[GGA-PBEsol] rock-salt stannous sulfide, at the lattice parameters of PbS: mean distance to the nearest neighbour = 2.947 Å, mean distance from the Sn site to its 6 nearest neighbours = 2.947 Å